Simulation summary

Crystal & Symmetry & System & Method & Hole effective mass (harmonic mean over directions) [m₀] & Strain energy E$_{s}$ [meV per atom] & Average in-plane normal stress (+ tensile, − compressive) [GPa] & lab value \\
\hline
10H-ZnS & P63mc & +3% biaxial strain in the (10-10) plane, other dimensions held & PBE & 0.391 & 16.62 & 4.313 & unstrained ZnS (phase not stated): hole mass = 0.58 m_e (300 K, zincblende and wurtzite not distinguished) \\